Calculated properties

crystal & symmetry & case & theory & remark & result \\
\hline
amorphous In-Ga oxide (In:Ga = 1:2) & - & hydroxyl's O at interstitial H (charge +1) & r2SCAN with a full core hole & such values missed their lab check; a learned potential made the glass; some sites aren't minima in HSE06; some sites include a lasting rearrangement of the glass & 10-site average of the K-edge NEXAFS centroid shift for O bonded to 1 In and 1 Ga, with respect to the same atom in the defect-free cell 0.98 eV; 4-site average of the K-edge NEXAFS centroid shift for O bonded to 1 In and 2 Ga, with respect to the same atom in the defect-free cell 0.88 eV \\
cubic In$_2$O$_3$ (space group Ia-3) in which Zr replaces 1.56% of the In atoms (4.8×10²⁰ cm⁻³) & - & periodic array of neutral dopants, site beside 6 O, at the undoped r2SCAN lattice, site symmetry 2, no spin-orbit coupling & TASK on r2SCAN geometries & the same calculation in HSE06 missed its lab check; another form is close in energy, and other methods may prefer it & calculated change in E$_g$ with doping (host-like valence edge to host-like conduction edge) 0.030 eV \\
zinc blende GaP & - & silicon substitutional on phosphorus (Si$_{P}$), net spin 1 μB at charge 0 and 0 μB at charge -1 & DD-r2SCAN & from an extrapolated curve; such values missed their lab check & lattice relaxation energy in charge state 0, starting from the relaxed structure of charge state -1 0.07 eV; Huang–Rhys factor S for relaxation in charge state 0 from the geometry of charge state -1 3.0 \\
gaseous Si(NH2)(NMe2) & - & name: amido(dimethylamido)silicon & G0W0@ωB97X-D3(BJ)//ωB97X-D3(BJ) & - & BE of occupied level 1 (levels counted from the highest, degeneracies grouped) 8.6 eV; BE of occupied level 2 (levels counted from the highest, degeneracies grouped) 8.9 eV; BE of occupied level 3 (levels counted from the highest, degeneracies grouped) 10.7 eV; BE of occupied level 4 (levels counted from the highest, degeneracies grouped) 12.8 eV; BE of occupied level 5 (levels counted from the highest, degeneracies grouped) 13.3 eV; BE of occupied level 6 (levels counted from the highest, degeneracies grouped) 14.0 eV \\
wz-AlN:Zn,Hf with 8.33% Zn and 8.33% Hf as percentages of all cation sites & - & (0001) film at 0% biaxial strain, one quasi-random Al40Zn4Hf4N48 cell, uniform polarization reversal through the layered hexagonal structure & r²SCAN & the same calculation in r2SCAN+rVV10 missed its lab check; real films switch at far lower fields & forward intrinsic coercive field (maximum-slope estimate from the switching path) 31.1 MV/cm; intrinsic coercive field from the maximum slope of the switching path, backward 31.1 MV/cm \\
otherwise hydrogen-covered 4H-SiC(0001) & - & reaction SiH3CH3(g) → SiH2CH3* + H* (dissociative adsorption) at two neighbouring top atoms (bare Si and bare Si), 0.98 nm² cell & RPBE//r2SCAN+rVV10 & not checked against measurements; its electronic state is in doubt & E$_{rxn}$ (product vs. separated reactants) -2.19 eV \\
transition state of the gas-phase ligand exchange Mo((CH3)3CN)2(N(CH3)2)2 + AlH3 → MoH((CH3)3CN)2(N(CH3)2) + AlH2(N(CH3)2) & - & singlet path, step 2 of 2 & ωB97X-V & - & scissile Mo–N bond distance 2.33 angstrom; Mo-N MBO (bond broken on reaction) 0.39; scissile Al–H bond distance 2.08 angstrom; Al-H MBO (bond broken on reaction) 0.21; separation of the molybdenum and hydrogen atoms between which the reaction forms a bond 1.75 angstrom; Mo-H MBO (bond formed on reaction) 0.73 \\
InP & F-43m & In vacancy at the P core of the 90° Shockley partial, Burgers vector 1/6⟨112⟩, line along ⟨110⟩, glide plane (111), core structure: glide set, with the double-period reconstruction, one defect per 16.7 Å of line & HSE06 on r2SCAN geometries & not checked against measurements; includes the potential of a charged line, which depends on the cell; a neighbour fills the vacancy at the core or in the bulk & Fermi level above the bulk VBM at which the defect at the core changes between charge states -1 and -3 1.18 eV \\
Ge & Fd-3m & interstitial B at the 30° Shockley partial, Burgers vector 1/6⟨112⟩, line along ⟨110⟩, glide plane (111), core structure: glide set, with its core atoms paired along the line, one defect per 16.1 Å of line & dielectric-dependent r2SCAN hybrid on r2SCAN geometries & the same calculation in r2SCAN missed its lab check in Si; an electronic state is unsure & dislocation binding energy with the Fermi level at the middle of the band gap, positive if attractive, defect charge +1 in the bulk and -1 at the dislocation core 1.60 eV \\
polar α-In$_2$Se$_3$-type monolayer In$_2$Te$_3$ covered with a monolayer of ZrS$_2$ & - & 2×2 on √3×√3 cells, rotated by 30°, the polar layer strained to fit, the polar layer's dipole away from ZrS2, which lies on its sixfold side & rev-vdW-DF2 with spin-orbit coupling & not checked against measurements; rough, as the gap is nearly or fully closed & valence band offset (ZrS$_2$ VBM minus polar-layer VBM) -1.017 eV; valence-band maximum (VBM) energy of ZrS$_2$ aligned to the vacuum beneath the polar layer -5.437 eV; conduction-band offset (CBO) of ZrS$_2$ with respect to the polar layer -0.282 eV; conduction band minimum of ZrS$_2$ relative to the vacuum level below the polar layer -4.378 eV \\
HF$_2$⁻ attack on a GeH$_2$(SiH$_3$)-SiH$_3$ cluster representing SiGe with Ge–Si bond rupture in aqueous medium & - & 6 further explicit waters, etchant at 1 mol/L, direct path with no adduct & ωB97M-V/SMD//B3LYP-D4 & this method missed its lab check; the change with temperature is unreliable; ωB97M-V's barriers for Ge and SiGe are far above those from measured etch rates & Gibbs free energy barrier at 80 °C (largest rise from the reactants or any preceding minimum) 169.8 kJ/mol; log10 of the reaction rate per bond in 1/s from the Eyring equation at 80 °C with 1 M etchant -12.2 \\
gaseous Ge(SH)3 & - & name: tris(sulfanyl)germanium & binary-encounter-Bethe (BEB) theory on G0W0 levels//ωB97X-D3(BJ) & this method missed its lab check & maximum total ionisation cross section by electron impact 16.8 Å² \\
HfZrO4 & Pc & La on Hf's site next to N on O's site, polar orthorhombic phase, Hf and Zr in alternate (001) planes, charge +1, spin 1/2, on the O site with 2 Hf and 2 Zr at a mean 2.19 Å, about C1 symmetry, nucleus: O with 2 Hf at 2.03 to 2.21 Å and 1 Zr at 2.13 Å, 2.64 Å from the atom with the most spin & HSE06 & this charge is never the stable one & net p-electron spin within the atom's projector augmented-wave sphere 0.021 electrons \\
a-Ga$_2$O$_3$ & - & Ga atom (neighbours O at 1.85, 1.89, 1.90, 1.91 and 2.12 Å; nearest metal Ga at 2.85 Å; 4.37 Å from the defect) at an O vacancy holding one H (charge 0; as H on metal; the missing O was bonded to 3 Ga; nearest metals Ga at 1.5 Å, Ga at 1.7 Å, Ga at 2.7 Å, Ga at 2.8 Å and Ga at 3.4 Å) & HSE06 on r2SCAN geometries & not checked against measurements; a learned potential made the glass; this method's Ga and In couplings were 30 to 70% too small in two measured radicals; the isotropic part lacks core polarization; this form is never the stable one in HSE06 & isotropic component of the ⁶⁹Ga hyperfine coupling tensor 57.5 MHz; smallest-magnitude principal value of the ⁶⁹Ga hyperfine tensor 55.0 MHz; gallium-69 principal hyperfine parameter A of intermediate magnitude 55.1 MHz; gallium-69 principal hyperfine parameter A of largest magnitude 62.4 MHz \\
gas-phase ion-pair formation e⁻ + Ta(NMe2)2 → Ta(NMe2)⁻ + NMe2⁺ (rearranged) + e⁻ & - & - & PBE0-D3(BJ)//ωB97X-D3(BJ) & not checked against measurements & 0 K thermochemical threshold energy 9.46 eV \\
(0001)-oriented wurtzite-phase ZnO, surface-hydroxylated to 5.6 bridging OH groups/nm² & - & surface Zn atom (bonded to 3 O, and to Br of the adsorbate; 1.1 Å below the adsorbate-free surface's top heavy atom; one of 2 alike) beside the adsorbed product of the step O-H* + SnBr4 → O-SnBr3* + HBr, coverage 0.92 per nm² & HSE06 ΔSCF on r2SCAN+rVV10 geometries & its lab check passed, but had no case like this; the slab has an unscreened polarization field; the slab's own field lowers the top's lines by roughly 0.2 eV against the substrate's; its calibration, in a metal, may not carry over; the product may have lower forms & Zn 2p3/2 binding energy (referenced to the vacuum level of the adsorbate-free surface, calibrated to one measured line) 1024.57 eV \\